Relaxed structures from a DFT study of Zn on Si's site at the 30° Shockley partial in Si (Fd-3m)

They can include metastable forms and reference structures, such as a clean host or a free molecule. Learned potentials proposed many of the starting structures, and made any amorphous part.

The defect in the dipole's cell (Si575Zn, charge +2), relaxed in r2SCAN:
576
Lattice="20.5541 -18.8822 0.9265 19.5229 18.8822 -0.7957 0 0 15.3992" pbc="T T T"
Si 11.992 9.025 -0.31
Si 27.568 9.824 -0.274
Si 25.379 6.675 -0.182
Si 25.36 9.024 -0.192
Si 14.232 9.803 -0.199
Si 14.26 12.17 -0.177
Si 16.548 3.529 -0.081
Si 23.221 3.533 -0.07
Si 16.496 5.887 -0.149
Si 23.169 5.887 -0.128
Si 18.722 6.666 -0.124
Si 18.704 9.024 -0.141
Si 20.927 9.807 -0.14
Si 20.938 12.166 -0.112
Si 16.499 12.948 -0.119
Si 23.157 12.952 -0.142
Si 23.194 15.309 -0.073
Si 21.014 2.742 -0.044
Si 16.562 15.309 -0.043
Si 18.8 16.105 -0.026
Si 12.377 -0.41 0.143
Si 18.916 -0.398 0.086
Si 14.55 0.388 0.072
Si 21.122 0.387 0.067
Si 19.053 -2.753 0.187
Si 12.423 -2.779 0.267
Si 25.756 -2.751 0.278
Si 28.094 -6.664 0.424
Si 10.289 -6.035 0.431
Si 10.283 -3.726 0.432
Si 8.048 -6.726 0.547
Si 30.338 -5.883 0.546
Si 30.364 -3.51 0.517
Si 5.877 -2.769 0.662
Si 32.616 -2.739 0.845
Si 5.952 -0.389 0.839
Si 3.787 0.415 0.932
Si 39.542 -0.408 1.055
Si 37.344 0.393 1.106
Si 4.062 2.768 1.16
Si 6.33 3.533 1.241
Si 32.803 -0.391 1.269
Si 6.375 5.897 1.323
Si 33.104 3.597 1.419
Si 33.13 5.937 1.471
Si 8.624 6.646 1.525
Si 30.897 2.852 1.628
Si 28.699 6.702 1.59
Si 28.688 9.044 1.618
Si 10.88 9.82 1.598
Si 9.184 -0.622 1.713
Si 10.947 2.695 1.683
Si 13.133 5.878 1.686
Si 26.501 5.887 1.725
Si 15.355 9.026 1.739
Si 24.251 9.803 1.741
Si 13.171 3.514 1.767
Si 26.541 3.528 1.768
Si 19.839 5.882 1.81
Si 15.364 6.663 1.762
Si 22.056 6.666 1.797
Si 22.035 9.021 1.782
Si 17.587 9.806 1.781
Si 17.606 12.168 1.809
Si 24.253 12.153 1.766
Si 19.834 12.953 1.82
Si 28.8 -0.399 1.928
Si 17.676 2.743 1.867
Si 24.337 2.746 1.857
Si 19.893 3.526 1.871
Si 19.889 15.312 1.895
Si 22.112 16.111 1.872
Si 15.595 -0.401 2.045
Si 22.24 -0.404 2.003
Si 11.245 0.369 2.04
Si 17.802 0.389 2.009
Si 24.43 0.392 1.987
Si 17.955 -16.121 2.087
Si 20.181 -15.321 2.07
Si 20.179 -3.538 2.122
Si 15.727 -2.757 2.132
Si 22.396 -2.756 2.132
Si 20.238 -12.963 2.151
Si 15.818 -12.165 2.2
Si 22.467 -12.179 2.169
Si 15.822 -9.814 2.229
Si 22.487 -9.818 2.203
Si 18.038 -9.031 2.194
Si 18.017 -6.675 2.184
Si 24.71 -6.679 2.234
Si 13.571 -5.91 2.242
Si 20.234 -5.894 2.178
Si 13.527 -3.554 2.193
Si 26.903 -3.533 2.242
Si 30.866 0.595 2.246
Si 11.387 -9.073 2.34
Si 24.719 -9.041 2.253
Si 26.941 -5.895 2.319
Si 9.17 -2.882 2.323
Si 29.128 -2.716 2.332
Si 29.2 -9.854 2.414
Si 11.375 -6.732 2.366
Si 31.461 -6.687 2.494
Si 6.942 -5.954 2.49
Si 6.96 -3.615 2.538
Si 33.705 -5.918 2.669
Si 33.759 -3.554 2.749
Si 7.253 0.37 2.691
Si 36.019 -2.781 2.816
Si 2.716 -0.402 2.847
Si 0.522 0.401 2.899
Si 36.283 -0.424 3.027
Si 34.114 0.376 3.112
Si 7.474 2.709 3.15
Si 34.194 2.756 3.295
Si 32.026 6.711 3.414
Si 9.745 3.433 3.54
Si 29.787 3.708 3.517
Si 9.75 5.824 3.484
Si 29.786 6.017 3.529
Si 11.994 9.019 3.548
Si 11.987 6.641 3.588
Si 27.582 9.809 3.57
Si 14.314 2.735 3.733
Si 27.648 2.76 3.696
Si 16.491 5.882 3.703
Si 23.177 5.887 3.72
Si 18.717 6.664 3.727
Si 25.391 6.673 3.658
Si 18.704 9.023 3.708
Si 25.367 9.025 3.653
Si 14.231 9.805 3.655
Si 20.927 9.808 3.709
Si 14.256 12.174 3.68
Si 20.944 12.168 3.735
Si 16.496 12.949 3.737
Si 23.165 12.957 3.704
Si 27.69 0.391 3.838
Si 21.02 2.743 3.806
Si 16.541 3.523 3.772
Si 23.227 3.532 3.779
Si 16.555 15.31 3.818
Si 23.216 15.315 3.771
Si 18.79 16.105 3.832
Si 18.942 -0.397 3.933
Si 25.517 -0.403 3.933
Si 21.14 0.389 3.92
Si 21.272 -16.114 3.991
Si 16.876 -15.319 4.034
Si 23.513 -15.319 4.016
Si 19.058 -2.752 4.037
Si 12.226 -0.428 4.05
Si 14.441 0.384 3.955
Si 16.916 -12.961 4.108
Si 23.575 -12.959 4.098
Si 19.135 -12.174 4.084
Si 19.147 -9.815 4.117
Si 21.37 -9.034 4.124
Si 21.353 -6.676 4.112
Si 16.905 -5.895 4.11
Si 23.578 -5.899 4.144
Si 16.85 -3.541 4.058
Si 23.525 -3.542 4.081
Si 12.417 -2.775 4.124
Si 25.746 -2.75 4.128
Si 25.817 -12.185 4.165
Si 12.508 -9.838 4.239
Si 25.844 -9.818 4.191
Si 14.714 -9.033 4.162
Si 14.694 -6.682 4.156
Si 28.084 -9.041 4.311
Si 28.094 -6.662 4.268
Si 10.246 -5.916 4.286
Si 10.225 -3.554 4.295
Si 30.346 -3.459 4.312
Si 8.046 -6.726 4.396
Si 30.333 -5.847 4.368
Si 5.918 -2.788 4.504
Si 6.13 -0.426 4.628
Si 32.632 -2.743 4.661
Si 3.921 0.396 4.736
Si 30.927 0.602 4.705
Si 39.497 -0.408 4.944
Si 32.984 -0.41 5.011
Si 37.304 0.395 5.006
Si 4.081 2.759 5
Si 6.343 3.524 5.075
Si 33.13 3.608 5.238
Si 6.384 5.892 5.164
Si 30.929 2.858 5.348
Si 33.14 5.946 5.316
Si 8.629 6.648 5.371
Si 10.874 9.842 5.442
Si 10.918 2.681 5.549
Si 13.124 5.865 5.542
Si 28.695 6.727 5.488
Si 28.687 9.062 5.492
Si 13.156 3.498 5.622
Si 26.54 3.549 5.62
Si 26.498 5.903 5.581
Si 15.358 6.655 5.613
Si 22.058 6.666 5.644
Si 15.355 9.019 5.588
Si 22.035 9.021 5.63
Si 17.587 9.801 5.631
Si 24.249 9.805 5.585
Si 24.248 12.153 5.617
Si 28.984 -0.364 5.687
Si 17.681 2.745 5.715
Si 24.342 2.747 5.709
Si 19.896 3.527 5.72
Si 19.841 5.884 5.658
Si 17.612 12.163 5.657
Si 19.839 12.952 5.668
Si 19.898 15.311 5.739
Si 22.123 16.111 5.714
Si 17.828 0.392 5.841
Si 17.954 -16.117 5.947
Si 20.179 -15.317 5.928
Si 15.631 -0.4 5.857
Si 22.244 -0.401 5.867
Si 24.438 0.393 5.851
Si 20.237 -12.958 6.004
Si 15.826 -12.157 6.045
Si 22.466 -12.172 6.022
Si 18.041 -9.026 6.047
Si 18.018 -6.672 6.039
Si 20.235 -5.891 6.031
Si 13.535 -3.556 6.043
Si 20.179 -3.535 5.976
Si 15.735 -2.756 5.977
Si 22.395 -2.754 5.987
Si 11.089 0.349 5.989
Si 15.825 -9.806 6.08
Si 22.49 -9.811 6.053
Si 24.723 -9.031 6.104
Si 24.719 -6.667 6.083
Si 13.579 -5.909 6.085
Si 26.922 -3.51 6.085
Si 11.39 -9.068 6.167
Si 11.38 -6.731 6.168
Si 26.954 -5.878 6.164
Si 29.158 -2.69 6.159
Si 29.201 -9.852 6.262
Si 31.445 -6.657 6.335
Si 6.937 -5.958 6.343
Si 9.144 -2.872 6.3
Si 6.943 -3.62 6.417
Si 33.693 -5.906 6.522
Si 33.735 -3.539 6.603
Si 2.779 -0.402 6.648
Si 7.089 0.399 6.644
Si 35.996 -2.771 6.671
Si 0.583 0.402 6.714
Si 36.169 -0.406 6.915
Si 9.139 -0.62 6.956
Si 33.967 0.418 7.008
Si 7.445 2.728 7.02
Si 34.161 2.781 7.151
Si 29.847 3.563 7.342
Si 9.742 5.832 7.338
Si 32.032 6.718 7.261
Si 9.729 3.444 7.396
Si 29.828 5.918 7.367
Si 11.981 6.649 7.436
Si 11.99 9.029 7.391
Si 27.569 9.827 7.424
Si 27.66 2.773 7.535
Si 25.376 6.69 7.503
Si 25.359 9.035 7.5
Si 14.231 9.804 7.5
Si 14.259 12.171 7.52
Si 27.842 0.425 7.616
Si 14.328 2.735 7.58
Si 16.548 3.53 7.62
Si 23.225 3.533 7.627
Si 16.497 5.887 7.552
Si 23.171 5.888 7.57
Si 18.722 6.666 7.577
Si 18.705 9.025 7.56
Si 20.928 9.808 7.56
Si 20.939 12.166 7.588
Si 16.499 12.949 7.58
Si 23.158 12.951 7.558
Si 23.194 15.309 7.627
Si 25.637 -0.389 7.745
Si 21.018 2.743 7.656
Si 16.563 15.309 7.654
Si 18.802 16.106 7.673
Si 21.288 -16.113 7.836
Si 12.375 -0.411 7.844
Si 18.928 -0.395 7.797
Si 14.548 0.388 7.775
Si 21.139 0.389 7.782
Si 16.861 -15.318 7.888
Si 23.527 -15.32 7.857
Si 23.582 -12.959 7.943
Si 19.134 -12.172 7.936
Si 16.847 -3.534 7.912
Si 23.542 -3.529 7.929
Si 19.059 -2.75 7.892
Si 16.912 -12.959 7.96
Si 25.824 -12.188 8.01
Si 19.151 -9.813 7.968
Si 25.847 -9.818 8.039
Si 14.712 -9.032 8.014
Si 21.375 -9.029 7.975
Si 14.687 -6.681 8.01
Si 21.362 -6.67 7.962
Si 16.9 -5.89 7.963
Si 23.589 -5.889 7.994
Si 12.423 -2.778 7.967
Si 25.767 -2.739 7.974
Si 12.497 -9.818 8.089
Si 28.092 -6.654 8.119
Si 10.29 -6.034 8.13
Si 10.283 -3.725 8.132
Si 28.085 -9.036 8.16
Si 8.049 -6.724 8.246
Si 30.325 -5.829 8.222
Si 30.328 -3.434 8.175
Si 5.878 -2.77 8.362
Si 32.607 -2.726 8.525
Si 5.951 -0.389 8.54
Si 3.785 0.415 8.634
Si 39.554 -0.408 8.759
Si 37.359 0.396 8.81
Si 32.857 -0.385 8.932
Si 4.062 2.769 8.861
Si 6.33 3.535 8.941
Si 6.376 5.9 9.023
Si 33.122 3.613 9.114
Si 33.14 5.951 9.17
Si 8.625 6.653 9.225
Si 30.907 2.901 9.305
Si 28.704 6.722 9.295
Si 28.691 9.059 9.322
Si 10.874 9.843 9.29
Si 9.182 -0.623 9.413
Si 10.946 2.695 9.383
Si 26.532 3.59 9.439
Si 13.133 5.879 9.385
Si 26.497 5.93 9.413
Si 15.355 9.028 9.438
Si 24.252 9.802 9.441
Si 13.17 3.516 9.466
Si 19.84 5.883 9.51
Si 15.364 6.665 9.461
Si 22.057 6.666 9.496
Si 22.036 9.021 9.481
Si 17.586 9.807 9.481
Si 17.606 12.169 9.509
Si 24.253 12.152 9.466
Si 19.834 12.954 9.52
Si 28.842 -0.347 9.619
Si 17.678 2.744 9.567
Si 24.351 2.754 9.552
Si 19.896 3.527 9.57
Si 19.888 15.313 9.596
Si 22.112 16.11 9.573
Si 15.597 -0.4 9.747
Si 22.308 -0.391 9.704
Si 11.242 0.369 9.74
Si 17.803 0.391 9.711
Si 24.528 0.403 9.679
Si 17.962 -16.117 9.789
Si 20.186 -15.318 9.772
Si 20.195 -3.527 9.826
Si 15.729 -2.755 9.834
Si 22.419 -2.745 9.839
Si 30.921 0.631 9.828
Si 20.241 -12.959 9.852
Si 15.827 -12.155 9.899
Si 22.471 -12.174 9.87
Si 15.829 -9.804 9.929
Si 22.492 -9.812 9.903
Si 18.045 -9.022 9.895
Si 18.025 -6.667 9.885
Si 24.72 -6.667 9.935
Si 13.574 -5.905 9.943
Si 20.245 -5.884 9.88
Si 13.528 -3.551 9.894
Si 26.919 -3.51 9.942
Si 11.391 -9.064 10.042
Si 24.725 -9.031 9.953
Si 26.951 -5.876 10.019
Si 9.17 -2.882 10.023
Si 29.136 -2.674 10.04
Si 29.2 -9.846 10.113
Si 11.377 -6.726 10.067
Si 31.45 -6.654 10.179
Si 6.943 -5.955 10.19
Si 6.96 -3.616 10.238
Si 33.702 -5.912 10.362
Si 33.752 -3.55 10.434
Si 7.253 0.37 10.391
Si 36.016 -2.779 10.51
Si 2.716 -0.403 10.551
Si 0.522 0.402 10.605
Si 36.293 -0.426 10.727
Si 34.12 0.371 10.808
Si 7.475 2.709 10.849
Si 34.192 2.75 10.992
Si 32.035 6.72 11.114
Si 9.745 3.435 11.239
Si 29.802 3.728 11.215
Si 9.75 5.827 11.182
Si 29.798 6.034 11.233
Si 11.991 9.029 11.239
Si 11.985 6.648 11.283
Si 27.583 9.81 11.276
Si 14.315 2.736 11.431
Si 27.632 2.865 11.364
Si 16.491 5.883 11.401
Si 23.18 5.888 11.418
Si 18.717 6.665 11.427
Si 25.391 6.678 11.362
Si 18.704 9.024 11.408
Si 25.367 9.028 11.356
Si 14.229 9.81 11.352
Si 20.927 9.808 11.408
Si 14.252 12.179 11.376
Si 20.944 12.168 11.435
Si 16.493 12.95 11.436
Si 23.166 12.954 11.406
Si 27.789 0.553 11.515
Si 21.025 2.745 11.503
Si 16.541 3.524 11.471
Si 23.233 3.534 11.475
Si 16.549 15.311 11.516
Si 23.216 15.313 11.472
Si 18.786 16.106 11.531
Si 18.959 -0.395 11.625
Si 21.164 0.391 11.607
Si 21.274 -16.113 11.694
Si 16.875 -15.319 11.734
Si 23.515 -15.317 11.717
Si 19.063 -2.749 11.736
Si 12.224 -0.428 11.748
Si 25.626 -0.363 11.665
Si 14.438 0.385 11.653
Si 16.917 -12.961 11.809
Si 23.577 -12.957 11.798
Si 19.137 -12.17 11.784
Si 19.152 -9.81 11.818
Si 21.377 -9.024 11.824
Si 21.367 -6.664 11.813
Si 16.908 -5.892 11.81
Si 23.596 -5.879 11.846
Si 16.853 -3.538 11.758
Si 23.563 -3.516 11.788
Si 12.416 -2.774 11.824
Si 25.798 -2.717 11.845
Si 25.819 -12.181 11.865
Si 12.514 -9.831 11.94
Si 25.847 -9.812 11.891
Si 14.718 -9.028 11.863
Si 14.697 -6.678 11.857
Si 28.086 -9.03 12.012
Si 28.1 -6.646 11.971
Si 10.246 -5.915 11.988
Si 10.224 -3.554 11.996
Si 30.347 -3.43 12.042
Si 8.046 -6.725 12.099
Si 30.336 -5.828 12.071
Si 5.918 -2.789 12.204
Si 30.908 0.545 12.229
Si 6.131 -0.427 12.328
Si 32.642 -2.756 12.356
Si 3.922 0.396 12.438
Si 39.488 -0.408 12.648
Si 32.964 -0.423 12.691
Si 37.29 0.394 12.714
Si 4.082 2.759 12.7
Si 6.344 3.524 12.774
Si 33.101 3.569 12.932
Si 6.384 5.892 12.863
Si 30.89 2.782 13.035
Si 33.122 5.919 13.016
Si 8.63 6.648 13.069
Si 10.875 9.839 13.139
Si 10.919 2.682 13.247
Si 13.124 5.868 13.237
Si 28.698 6.717 13.196
Si 28.689 9.055 13.196
Si 13.156 3.5 13.32
Si 26.536 3.554 13.334
Si 26.497 5.905 13.29
Si 15.358 6.657 13.311
Si 22.059 6.666 13.343
Si 15.353 9.021 13.286
Si 22.035 9.02 13.329
Si 17.586 9.802 13.33
Si 24.251 9.8 13.291
Si 24.249 12.149 13.32
Zn 28.992 -0.358 13.43
Si 17.682 2.745 13.412
Si 24.339 2.752 13.411
Si 19.897 3.528 13.417
Si 19.842 5.884 13.357
Si 17.61 12.164 13.355
Si 19.838 12.951 13.367
Si 19.896 15.311 13.438
Si 22.121 16.11 13.413
Si 17.829 0.392 13.53
Si 24.451 0.399 13.547
Si 17.949 -16.119 13.649
Si 20.177 -15.317 13.628
Si 15.631 -0.4 13.551
Si 22.253 -0.399 13.558
Si 20.238 -12.957 13.704
Si 15.813 -12.174 13.745
Si 22.468 -12.167 13.722
Si 18.036 -9.033 13.746
Si 18.016 -6.676 13.738
Si 20.235 -5.892 13.73
Si 13.534 -3.556 13.742
Si 20.182 -3.535 13.673
Si 15.733 -2.756 13.674
Si 22.4 -2.752 13.684
Si 11.089 0.35 13.688
Si 15.819 -9.818 13.779
Si 22.495 -9.804 13.753
Si 24.731 -9.02 13.804
Si 24.733 -6.651 13.786
Si 13.578 -5.91 13.785
Si 26.982 -3.465 13.809
Si 11.389 -9.07 13.868
Si 11.38 -6.732 13.868
Si 26.974 -5.851 13.872
Si 29.201 -9.851 13.96
Si 31.447 -6.661 14.032
Si 6.936 -5.957 14.045
Si 9.144 -2.872 14.001
Si 29.261 -2.694 13.968
Si 6.943 -3.62 14.117
Si 33.693 -5.908 14.225
Si 33.736 -3.541 14.308
Si 2.776 -0.403 14.347
Si 7.09 0.399 14.343
Si 35.993 -2.772 14.373
Si 0.58 0.4 14.414
Si 36.13 -0.405 14.616
Si 9.14 -0.619 14.656
Si 33.908 0.407 14.719
Si 7.446 2.727 14.719
Si 34.141 2.768 14.852
Si 9.743 5.831 15.036
Si 32.02 6.697 14.961
Si 9.73 3.443 15.095
Si 29.831 3.495 15.05
Si 29.824 5.87 15.068
Si 11.982 6.646 15.134
Si 27.639 2.711 15.237
Si 27.742 0.347 15.338
Si 14.328 2.736 15.278
Si 21.286 -16.114 15.535
Si 25.555 -0.402 15.491
Si 16.846 -15.326 15.586
Si 23.525 -15.321 15.556
Si 23.581 -12.961 15.641
Si 19.127 -12.178 15.635
Si 16.842 -3.539 15.608
Si 23.533 -3.541 15.626
Si 16.904 -12.967 15.66
Si 25.823 -12.191 15.708
Si 19.146 -9.819 15.667
Si 25.846 -9.822 15.738
Si 14.704 -9.043 15.713
Si 21.37 -9.035 15.674
Si 14.682 -6.689 15.708
Si 21.356 -6.677 15.66
Si 16.895 -5.896 15.66
Si 23.583 -5.897 15.692
Si 12.49 -9.834 15.788
Si 28.084 -9.044 15.86
